DFT (PBEsol) run on CuMgSe2 (R3m), -1% uniaxial strain along [0001] finished: density of electronic states g(E) within roughly 0.2 eV on either side of the Fermi level = 0.598 states/eV per atom, ⟨v_F⟩ = 3.575 10⁵ m/s, strain energy E_s = 0.463 meV/atom, tension-positive uniaxial stress = -0.516 GPa
vdW-DF run on FeLi2O2 (P-3m1), on the lattice of Li2MnO2 finished: density of electronic states g(E) within roughly 0.2 eV on either side of the Fermi level = 0.421 states/eV per atom, near-E_F spin polarization = -100 %, largest local magnetic moment (spin contribution) = 3.606 Bohr magnetons
PBEsol+D3(BJ) run on Cd2PSbTe6 (Cm) finished: density of electronic states g(E) within roughly 0.2 eV on either side of the Fermi level = 0.382 states/eV per atom
DFT (PBEsol) run on NSSn2 (P4/mmm) finished: density of electronic states g(E) within roughly 0.2 eV on either side of the Fermi level = 0.634 states/eV per atom, VRH shear modulus G = 29.82 GPa, isotropic Young's modulus in the Voigt–Reuss–Hill (VRH) scheme = 79.06 GPa, C11 = 116.3 GPa, C12 = 74.35 GPa, C13 = 41.75 GPa
WC run on ordered Ta0.5Nb0.5P (P3m1) (remark: doubtful) finished: density of electronic states g(E) within roughly 0.2 eV on either side of the Fermi level = 0.410 states/eV per atom
DFT (PBE) run on NbTiSiGe (Pmmm), at 5 GPa finished: density of electronic states g(E) within roughly 0.2 eV on either side of the Fermi level = 0.593 states/eV per atom, ⟨v_F⟩ = 4.659 10⁵ m/s
TPSS run on CGeSi4Sn2 (Cm), +1.5% biaxial strain in the (001) plane finished: density of electronic states g(E) within roughly 0.2 eV on either side of the Fermi level = 0.115 states/eV per atom, strain energy E_s = 4.255 meV/atom, ⟨σ_∥⟩ (tension positive) = 2.127 GPa
DFT (PBE) run on C2MoSi (R3m) finished: density of electronic states g(E) within roughly 0.2 eV on either side of the Fermi level = 0.401 states/eV per atom, ⟨v_F⟩ = 3.045 10⁵ m/s
DFT-LDA run on CoPd2Si6 (I4/mmm), on the lattice of CoNi2Si6 finished: density of electronic states g(E) within roughly 0.2 eV on either side of the Fermi level = 0.112 states/eV per atom
DFT-LDA run on purple plague (Al2Au) (Fm-3m), at 1.5 GPa finished: density of electronic states g(E) within roughly 0.2 eV on either side of the Fermi level = 0.301 states/eV per atom, ⟨v_F⟩ = 10.93 10⁵ m/s
DFT (PBEsol) run on MoO6Re (P4/mmm), +1.6% biaxial strain in the (001) plane finished: density of electronic states g(E) within roughly 0.2 eV on either side of the Fermi level = 0.164 states/eV per atom, ⟨σ_∥⟩ (tension positive) = 9.658 GPa
optB88-vdW run on AsGa2In2N3 (P3m1), at 1 GPa (remark: doubtful: the k-mesh, or the interpolation on it, may be too coarse) finished: density of electronic states g(E) within roughly 0.2 eV on either side of the Fermi level = 0.192 states/eV per atom
DFT (PBEsol) run on CoFe (Pm-3m), -2% uniaxial strain along [111] finished: density of electronic states g(E) within roughly 0.2 eV on either side of the Fermi level = 0.760 states/eV per atom, near-E_F spin polarization = -65.74 %, largest local magnetic moment (spin contribution) = 2.664 Bohr magnetons, strain energy E_s = 5.341 meV/atom, tension-positive uniaxial stress = -7.808 GPa [measured: unstrained CoFe (ordered CsCl type, Pm-3m): ordered moment = 3.05 μB (for Fe, approximate)]
DFT (PBEsol) run on Zr2CN (R-3m), +0.5% biaxial strain in the (0001) plane finished: density of electronic states g(E) within roughly 0.2 eV on either side of the Fermi level = 0.254 states/eV per atom, ⟨v_F⟩ = 8.130 10⁵ m/s, strain energy E_s = 0.956 meV/atom, ⟨σ_∥⟩ (tension positive) = 2.547 GPa
rVV10 run on GeSiCSn (R3m) finished: density of electronic states g(E) within roughly 0.2 eV on either side of the Fermi level = 0.395 states/eV per atom, ⟨v_F⟩ = 7.682 10⁵ m/s
LAK run on Co2HfW (P4/mmm) finished: density of electronic states g(E) within roughly 0.2 eV on either side of the Fermi level = 0.749 states/eV per atom, ⟨v_F⟩ = 3.628 10⁵ m/s
LDA (VWN) run on SnPt3S4 (Pmmm) finished: density of electronic states g(E) within roughly 0.2 eV on either side of the Fermi level = 0.186 states/eV per atom
DFT (PBEsol) run on CNTiV (R3m), +1.2% uniaxial strain along [0001] finished: density of electronic states g(E) within roughly 0.2 eV on either side of the Fermi level = 0.410 states/eV per atom, ⟨v_F⟩ = 4.323 10⁵ m/s, strain energy E_s = 1.886 meV/atom, tension-positive uniaxial stress = 5.787 GPa
DFT (r2SCAN) run on OsPTi (P-62m), -3% biaxial strain in the (10-10) plane, other dimensions held (remark: doubtful: the average over energy may be far from the value at the Fermi level itself, and can even change the other way) finished: density of electronic states g(E) within roughly 0.2 eV on either side of the Fermi level = 0.646 states/eV per atom
MS2 run on PtSSe, 2D slab finished: density of electronic states g(E) within roughly 0.2 eV on either side of the Fermi level = 0.750 states/eV per atom
DFT (PBEsol) run on HfMoN2 (Pnnm) finished: density of electronic states g(E) within roughly 0.2 eV on either side of the Fermi level = 0.424 states/eV per atom
DFT (PBEsol) run on PtCuAl (P3m1), on the lattice of CoCuAl finished: density of electronic states g(E) within roughly 0.2 eV on either side of the Fermi level = 0.442 states/eV per atom, directionally averaged bare plasma frequency = 7.780 eV, unscreened plasma energy in the basal plane = 7.369 eV, ħω_p,c = 8.544 eV, (ρλ)_avg over directions = 7.006 10⁻¹⁶ Ω m², in-plane ρλ product = 7.146 10⁻¹⁶ Ω m²
DFT (PBEsol) run on CoTi (P-3m1), on the lattice of CoAl finished: density of electronic states g(E) within roughly 0.2 eV on either side of the Fermi level = 1.295 states/eV per atom, near-E_F spin polarization = -42.73 %, largest local magnetic moment (spin contribution) = 1.789 Bohr magnetons
SCAN run on CCrHfN (R3m) finished: density of electronic states g(E) within roughly 0.2 eV on either side of the Fermi level = 0.204 states/eV per atom, ⟨v_F⟩ = 4.424 10⁵ m/s, near-E_F spin polarization = 48.21 %, largest local magnetic moment (spin contribution) = 2.717 Bohr magnetons